Calculated properties

optB88-vdW predicts that rock-salt ZrC (space group Fm-3m) has a near-Fermi-level density of states (DOS, window half-width ≈ 0.4 eV) of 0.156 states/eV per atom.

GGA-PBEsol gives a neutral ruthenium vacancy in ZnCu2RuSc4 (space group #166) (calculated in a cell of 32 atoms) a near-Fermi-level density of states (DOS, window half-width ≈ 0.4 eV) of 0.775 states/eV per atom.

r²SCAN predicts that Al substituting for Si in Rh4NiSi2 (space group R-3m) (1 in 8) has a near-Fermi-level density of states (DOS, window half-width ≈ 0.4 eV) of 0.628 states/eV per atom and an electron spin polarization in an energy window around E_F of -27.71 %.

HISS predicts that MoTaS3Te (space group #44) has a near-Fermi-level density of states (DOS, window half-width ≈ 0.4 eV) of 0.229 states/eV per atom.

r2SCAN+rVV10 predicts that a mercury substitutional on gold (site 1 of 2) in Au4Pd5Mg4 (space group #12) (Hg doping level: 12.5%) has a near-Fermi-level density of states (DOS, window half-width ≈ 0.4 eV) of 0.327 states/eV per atom.

HSE predicts that a cadmium substitutional on tin in SnAg2Pd9 (space group #123) (1-in-4 replacement) has a near-Fermi-level density of states (DOS, window half-width ≈ 0.4 eV) of 0.609 states/eV per atom.

vdW-DF predicts that a neutral Zn vacancy (site 3 of 3) in Ba2Pt3PdZn4 (space group P-4m2) (30-atom cell) has a near-Fermi-level density of states (DOS, window half-width ≈ 0.4 eV) of 0.300 states/eV per atom.

HISS predicts that an oxygen substitutional on boron in CrB-type NiB (O doping level: 12.5%) has a near-Fermi-level density of states (DOS, window half-width ≈ 0.4 eV) of 0.186 states/eV per atom.

r²SCAN predicts that a neutral rhodium vacancy in NiRh4 (space group #87) (calculated in a cell of 30 atoms) has a near-Fermi-level density of states (DOS, window half-width ≈ 0.4 eV) of 1.494 states/eV per atom.

r²SCAN gives an arsenic substitutional on antimony in enargite-type Cu3SbS4 (1-in-4 replacement) a near-Fermi-level density of states (DOS, window half-width ≈ 0.4 eV) of 0.185 states/eV per atom.

HSE gives a platinum substitutional on nickel (site 2 of 3) in Ni4Y2Ge3Si (space group #115) (1-in-16 replacement) a near-Fermi-level density of states (DOS, window half-width ≈ 0.4 eV) of 0.385 states/eV per atom.

MS-B86bl predicts that N substituting for O (site 2 of 2) in CaTi4O8 (space group R-3m) (12.5% N) has a near-Fermi-level density of states (DOS, window half-width ≈ 0.4 eV) of 0.392 states/eV per atom.

GGA-PBEsol predicts that a neutral Pt-on-Cu antisite in Pt2CuZn (space group I4/mmm) (32-atom cell) has a near-Fermi-level density of states (DOS, window half-width ≈ 0.4 eV) of 0.495 states/eV per atom.

DFT-LDA predicts that Ti5Ge3O (space group #193) has a near-Fermi-level density of states (DOS, window half-width ≈ 0.4 eV) of 0.592 states/eV per atom.

mBEEF gives a manganese substitutional on nickel in Ni2ZrSi2 (space group #139) (1-in-10 replacement) a near-Fermi-level density of states (DOS, window half-width ≈ 0.4 eV) of 0.529 states/eV per atom.

r²SCAN gives neutral antisite indium on the antimony sublattice (site 3 of 3) in AlIn3AsSb3 (space group #156) (calculated in a cell of 32 atoms) a near-Fermi-level density of states (DOS, window half-width ≈ 0.4 eV) of 0.145 states/eV per atom.

GGA-PBEsol predicts that Co16MoFe (space group #12) has a near-Fermi-level density of states (DOS, window half-width ≈ 0.4 eV) of 1.246 states/eV per atom, an electron spin polarization in an energy window around E_F of -43.39 %, a highest Γ-point phonon frequency of the simulation cell of 284.4 cm^-1, a largest single-site spin moment (m_max) of 2.580 μ_B and a ΔE_mix vs. I4/mmm FeCo8 and I4/mmm MoCo8 of 10.71 meV/atom.

r²SCAN gives a zinc substitutional on aluminum (8-fold site) in Al3Pt4La (space group #166) (1-in-21 replacement) a near-Fermi-level density of states (DOS, window half-width ≈ 0.4 eV) of 0.280 states/eV per atom.

r²SCAN gives an iron substitutional on ruthenium (site 1 of 2) in Co5RhRu2 (space group #156) (Fe doping level: 25%) a near-Fermi-level density of states (DOS, window half-width ≈ 0.4 eV) of 0.967 states/eV per atom, an electron spin polarization in an energy window around E_F of -30.46 %, a total magnetic moment per cell of 22.15 μ_B and a largest single-site spin moment (m_max) of 2.975 μ_B.

GGA-PBEsol gives a neutral N interstitial in Ni4CuIn (space group F-43m) (24-atom cell) (remark: not the ground state; doubtful) a near-Fermi-level density of states (DOS, window half-width ≈ 0.4 eV) of 0.970 states/eV per atom.

HSE predicts that a neutral niobium vacancy (next to 5 Cu and 4 Nb) in CuNb3 (space group #129) (calculated in a cell of 32 atoms) has a near-Fermi-level density of states (DOS, window half-width ≈ 0.4 eV) of 0.756 states/eV per atom.

GGA-PBEsol gives neutral hydrogen at an interstitial site in PdIrSi (space group #216) (calculated in a cell of 48 atoms) a near-Fermi-level density of states (DOS, window half-width ≈ 0.4 eV) of 0.335 states/eV per atom.

GGA-PBEsol predicts that CeO (space group #225) has a near-Fermi-level density of states (DOS, window half-width ≈ 0.4 eV) of 2.436 states/eV per atom.

HSE gives neutral antisite beryllium on the tungsten sublattice in hexagonal Laves phase WBe2 (calculated in a cell of 36 atoms) a near-Fermi-level density of states (DOS, window half-width ≈ 0.4 eV) of 0.196 states/eV per atom.